DFT results

crystal & space group & system & functional & atomic volume [Å^3/atom] \\
\hline
Sc2In3B3N8 & Pm, no. 6 & - & MACE-MPA-0 (machine-learned potential) & 11 \\
WMo2 & P-3m1, no. 164 & [0001] axis strained uniaxially by +2.4% & PET-OMAD-S (machine-learned potential) & 16 \\
MgCuO2 & P-6m2 & - & r2SCAN & 11 \\
PdFe & P-6m2 & - & LAK & 15 \\